Relaxed structures from a DFT study of VAl3 (I4/mmm); D022 structure, in shear on (001) along [010]

They can include metastable forms, forms that only their symmetry keeps from distorting, and reference structures, such as a clean host or a free molecule. Many lattices were held, and may come from another functional.

The crystal (VAl3), relaxed in r2SCAN with its shear strain held at 1.4% and its other strains free:
{"group": "C2/m", "cell": {"a": 8.999, "b": 3.742, "c": 3.742, "beta": 113.77}, "sites": [["Al", "2d", 0, 0.5, 0.5], ["Al", "4i", 0.25, 0.5, 0.2491], ["V", "2a", 0, 0, 0]]}

The crystal (VAl3), relaxed in r2SCAN with its shear strain held at 3.5% and its other strains free:
{"group": "C2/m", "cell": {"a": 8.939, "b": 3.74, "c": 3.745, "beta": 112.75}, "sites": [["Al", "2d", 0, 0.5, 0.5], ["Al", "4i", 0.25, 0.5, 0.2476], ["V", "2a", 0, 0, 0]]}

The crystal (VAl3), relaxed in r2SCAN with its shear strain held at 7% and its other strains free:
{"group": "C2/m", "cell": {"a": 8.858, "b": 3.733, "c": 3.753, "beta": 111.01}, "sites": [["Al", "2d", 0, 0.5, 0.5], ["Al", "4i", 0.2498, 0.5, 0.2451], ["V", "2a", 0, 0, 0]]}

The crystal (VAl3), relaxed in r2SCAN with its shear strain held at 10.5% and its other strains free:
{"group": "C2/m", "cell": {"a": 8.805, "b": 3.721, "c": 3.767, "beta": 109.24}, "sites": [["Al", "2d", 0, 0.5, 0.5], ["Al", "4i", 0.2496, 0.5, 0.2427], ["V", "2a", 0, 0, 0]]}

The crystal (VAl3), relaxed in r2SCAN with its shear strain held at 14% and its other strains free:
{"group": "C2/m", "cell": {"a": 8.774, "b": 3.707, "c": 3.785, "beta": 107.46}, "sites": [["Al", "2d", 0, 0.5, 0.5], ["Al", "4i", 0.2492, 0.5, 0.2402], ["V", "2a", 0, 0, 0]]}

The crystal (VAl3), relaxed in r2SCAN with its shear strain held at 17.5% and its other strains free:
{"group": "C2/m", "cell": {"a": 8.759, "b": 3.688, "c": 3.811, "beta": 105.69}, "sites": [["Al", "2d", 0, 0.5, 0.5], ["Al", "4i", 0.2486, 0.5, 0.2376], ["V", "2a", 0, 0, 0]]}

The crystal (VAl3), relaxed in r2SCAN with its shear strain held at 21% and its other strains free:
{"group": "C2/m", "cell": {"a": 8.765, "b": 3.659, "c": 3.847, "beta": 103.98}, "sites": [["Al", "2d", 0, 0.5, 0.5], ["Al", "4i", 0.248, 0.5, 0.2352], ["V", "2a", 0, 0, 0]]}

The crystal (VAl3), relaxed in r2SCAN with its shear strain held at 24.5% and its other strains free:
{"group": "C2/m", "cell": {"a": 8.792, "b": 3.614, "c": 3.899, "beta": 102.36}, "sites": [["Al", "2d", 0, 0.5, 0.5], ["Al", "4i", 0.2472, 0.5, 0.233], ["V", "2a", 0, 0, 0]]}

The crystal (VAl3), relaxed in r2SCAN with its shear strain held at 28% and its other strains free:
{"group": "C2/m", "cell": {"a": 8.827, "b": 3.555, "c": 3.965, "beta": 100.83}, "sites": [["Al", "2d", 0, 0.5, 0.5], ["Al", "4i", 0.2466, 0.5, 0.2316], ["V", "2a", 0, 0, 0]]}

The crystal (VAl3), relaxed in r2SCAN with its shear strain held at 29.75% and its other strains free:
{"group": "C2/m", "cell": {"a": 8.855, "b": 3.505, "c": 4.015, "beta": 100.18}, "sites": [["Al", "2d", 0, 0.5, 0.5], ["Al", "4i", 0.2465, 0.5, 0.2316], ["V", "2a", 0, 0, 0]]}

The crystal (VAl3), relaxed in r2SCAN with its shear strain held at 26.76% and its other strains free:
{"group": "C2/m", "cell": {"a": 8.812, "b": 3.578, "c": 3.939, "beta": 101.36}, "sites": [["Al", "2d", 0, 0.5, 0.5], ["Al", "4i", 0.2468, 0.5, 0.2321], ["V", "2a", 0, 0, 0]]}

The crystal (VAl3), relaxed in PBEsol with its shear strain held at 1.4% and its other strains free:
{"group": "C2/m", "cell": {"a": 9.012, "b": 3.74, "c": 3.741, "beta": 113.72}, "sites": [["Al", "2b", 0, 0.5, 0], ["Al", "4i", 0.25, 0.5, 0.749], ["V", "2c", 0, 0, 0.5]]}

The crystal (VAl3), relaxed in PBEsol with its shear strain held at 3.5% and its other strains free:
{"group": "C2/m", "cell": {"a": 8.952, "b": 3.738, "c": 3.743, "beta": 112.7}, "sites": [["Al", "2b", 0, 0.5, 0], ["Al", "4i", 0.2499, 0.5, 0.7475], ["V", "2c", 0, 0, 0.5]]}

The crystal (VAl3), relaxed in PBEsol with its shear strain held at 7% and its other strains free:
{"group": "C2/m", "cell": {"a": 8.871, "b": 3.731, "c": 3.753, "beta": 110.97}, "sites": [["Al", "2b", 0, 0.5, 0], ["Al", "4i", 0.2497, 0.5, 0.7449], ["V", "2c", 0, 0, 0.5]]}

The crystal (VAl3), relaxed in PBEsol with its shear strain held at 10.5% and its other strains free:
{"group": "C2/m", "cell": {"a": 8.817, "b": 3.718, "c": 3.769, "beta": 109.22}, "sites": [["Al", "2b", 0, 0.5, 0], ["Al", "4i", 0.2494, 0.5, 0.7423], ["V", "2c", 0, 0, 0.5]]}

The crystal (VAl3), relaxed in PBEsol with its shear strain held at 14% and its other strains free:
{"group": "C2/m", "cell": {"a": 8.784, "b": 3.701, "c": 3.79, "beta": 107.46}, "sites": [["Al", "2b", 0, 0.5, 0], ["Al", "4i", 0.2489, 0.5, 0.7395], ["V", "2c", 0, 0, 0.5]]}

The crystal (VAl3), relaxed in PBEsol with its shear strain held at 17.5% and its other strains free:
{"group": "C2/m", "cell": {"a": 8.769, "b": 3.68, "c": 3.82, "beta": 105.72}, "sites": [["Al", "2b", 0, 0.5, 0], ["Al", "4i", 0.2482, 0.5, 0.7367], ["V", "2c", 0, 0, 0.5]]}

The crystal (VAl3), relaxed in PBEsol with its shear strain held at 21% and its other strains free:
{"group": "C2/m", "cell": {"a": 8.773, "b": 3.645, "c": 3.864, "beta": 104.06}, "sites": [["Al", "2b", 0, 0.5, 0], ["Al", "4i", 0.2474, 0.5, 0.7341], ["V", "2c", 0, 0, 0.5]]}

The crystal (VAl3), relaxed in PBEsol with its shear strain held at 24.5% and its other strains free:
{"group": "C2/m", "cell": {"a": 8.794, "b": 3.589, "c": 3.931, "beta": 102.55}, "sites": [["Al", "2d", 0, 0.5, 0.5], ["Al", "4i", 0.2462, 0.5, 0.2316], ["V", "2a", 0, 0, 0]]}

The crystal (VAl3), relaxed in PBEsol with its shear strain held at 28% and its other strains free:
{"group": "C2/m", "cell": {"a": 8.831, "b": 3.521, "c": 4.006, "beta": 101.07}, "sites": [["Al", "2d", 0, 0.5, 0.5], ["Al", "4i", 0.2454, 0.5, 0.2299], ["V", "2a", 0, 0, 0]]}

The crystal (VAl3), relaxed in PBEsol with its shear strain held at 28.88% and its other strains free:
{"group": "C2/m", "cell": {"a": 8.847, "b": 3.49, "c": 4.036, "beta": 100.77}, "sites": [["Al", "2d", 0, 0.5, 0.5], ["Al", "4i", 0.2453, 0.5, 0.2301], ["V", "2a", 0, 0, 0]]}

The crystal (VAl3), relaxed in PBEsol with its shear strain held at 26.3% and its other strains free:
{"group": "C2/m", "cell": {"a": 8.811, "b": 3.558, "c": 3.965, "beta": 101.76}, "sites": [["Al", "2d", 0, 0.5, 0.5], ["Al", "4i", 0.2458, 0.5, 0.2307], ["V", "2a", 0, 0, 0]]}

The crystal (VAl3), relaxed in RPBE with its shear strain held at 1.4% and its other strains free:
{"group": "C2/m", "cell": {"a": 9.137, "b": 3.794, "c": 3.794, "beta": 113.73}, "sites": [["Al", "2d", 0, 0.5, 0.5], ["Al", "4i", 0.25, 0, 0.751], ["V", "2a", 0, 0, 0]]}

The crystal (VAl3), relaxed in RPBE with its shear strain held at 3.5% and its other strains free:
{"group": "C2/m", "cell": {"a": 9.075, "b": 3.792, "c": 3.797, "beta": 112.72}, "sites": [["Al", "2d", 0, 0.5, 0.5], ["Al", "4i", 0.25, 0.5, 0.2475], ["V", "2a", 0, 0, 0]]}

The crystal (VAl3), relaxed in RPBE with its shear strain held at 7% and its other strains free:
{"group": "C2/m", "cell": {"a": 8.993, "b": 3.784, "c": 3.807, "beta": 110.99}, "sites": [["Al", "2d", 0, 0.5, 0.5], ["Al", "4i", 0.2497, 0.5, 0.2449], ["V", "2a", 0, 0, 0]]}

The crystal (VAl3), relaxed in RPBE with its shear strain held at 10.5% and its other strains free:
{"group": "C2/m", "cell": {"a": 8.937, "b": 3.772, "c": 3.823, "beta": 109.24}, "sites": [["Al", "2d", 0, 0.5, 0.5], ["Al", "4i", 0.2494, 0.5, 0.2421], ["V", "2a", 0, 0, 0]]}

The crystal (VAl3), relaxed in RPBE with its shear strain held at 14% and its other strains free:
{"group": "C2/m", "cell": {"a": 8.904, "b": 3.756, "c": 3.845, "beta": 107.48}, "sites": [["Al", "2d", 0, 0.5, 0.5], ["Al", "4i", 0.2489, 0.5, 0.2394], ["V", "2a", 0, 0, 0]]}

The crystal (VAl3), relaxed in RPBE with its shear strain held at 17.5% and its other strains free:
{"group": "C2/m", "cell": {"a": 8.888, "b": 3.736, "c": 3.875, "beta": 105.74}, "sites": [["Al", "2d", 0, 0.5, 0.5], ["Al", "4i", 0.2482, 0.5, 0.2365], ["V", "2a", 0, 0, 0]]}

The crystal (VAl3), relaxed in RPBE with its shear strain held at 21% and its other strains free:
{"group": "C2/m", "cell": {"a": 8.891, "b": 3.701, "c": 3.921, "beta": 104.09}, "sites": [["Al", "2d", 0, 0.5, 0.5], ["Al", "4i", 0.2474, 0.5, 0.2339], ["V", "2a", 0, 0, 0]]}

The crystal (VAl3), relaxed in RPBE with its shear strain held at 24.5% and its other strains free:
{"group": "C2/m", "cell": {"a": 8.911, "b": 3.651, "c": 3.983, "beta": 102.54}, "sites": [["Al", "2d", 0, 0.5, 0.5], ["Al", "4i", 0.2464, 0.5, 0.2313], ["V", "2a", 0, 0, 0]]}

The crystal (VAl3), relaxed in RPBE with its shear strain held at 28% and its other strains free:
{"group": "C2/m", "cell": {"a": 8.949, "b": 3.591, "c": 4.051, "beta": 101.02}, "sites": [["Al", "2d", 0, 0.5, 0.5], ["Al", "4i", 0.2457, 0.5, 0.2297], ["V", "2a", 0, 0, 0]]}

The crystal (VAl3), relaxed in RPBE with its shear strain held at 29.75% and its other strains free:
{"group": "C2/m", "cell": {"a": 8.979, "b": 3.526, "c": 4.117, "beta": 100.45}, "sites": [["Al", "2d", 0, 0.5, 0.5], ["Al", "4i", 0.2454, 0.5, 0.2298], ["V", "2a", 0, 0, 0]]}

The crystal (VAl3), relaxed in RPBE with its shear strain held at 28.88% and its other strains free:
{"group": "C2/m", "cell": {"a": 8.963, "b": 3.562, "c": 4.08, "beta": 100.71}, "sites": [["Al", "2d", 0, 0.5, 0.5], ["Al", "4i", 0.2456, 0.5, 0.2298], ["V", "2a", 0, 0, 0]]}

The crystal (VAl3), relaxed in RPBE with its shear strain held at 26.43% and its other strains free:
{"group": "C2/m", "cell": {"a": 8.929, "b": 3.62, "c": 4.018, "beta": 101.68}, "sites": [["Al", "2d", 0, 0.5, 0.5], ["Al", "4i", 0.2461, 0.5, 0.2305], ["V", "2a", 0, 0, 0]]}
